DFT results

## AgCa$_2$Ge (space group Amm2), (010) slab, 5.8 Å thick layer
PBEsol results
surface energy per unit area: 0.78 J/m²

## Si$_6$Ta$_2$W (space group C222), (001) slab, 19.6 Å thick layer
PW91 results
remark: doubtful: it includes the strain energy of another functional's geometry
surface energy per unit area: 2.11 J/m²

## Ga4AlAs5 (space group Imm2), (100) surface, 8.1 Å film
PBE+D3(BJ) results
remark: doubtful: it includes the strain energy of another functional's geometry
surface energy per unit area: 0.86 J/m²

## AuGa2 (space group Fm-3m), (111) surface, 14.3 Å film
r2SCAN results
remark: doubtful: it includes the strain energy of another functional's geometry
surface energy per unit area: 0.75 J/m²

## ordered W$_{0.5}$Mo$_{0.5}$N (space group Imm2), (100) slab, 4.3 Å thick layer
r2SCAN results
remark: doubtful: it includes the strain energy of another functional's geometry
surface energy per unit area: 2.17 J/m²

## RbSrCO3F (space group P-6m2), (11-20) surface, 10.5 Å film
SevenNet-0 (machine-learned potential) results
surface energy per unit area: 0.42 J/m²

## Al$_2$Cu (space group Immm), (110) slab, 9.0 Å thick layer
EAM (force field) results
surface energy per unit area: 1.17 J/m²

## Pd2GeSi (space group Pmn21), (100) surface, 5.2 Å film
PET-OMAD-S (machine-learned potential) results
surface energy per unit area: 1.36 J/m²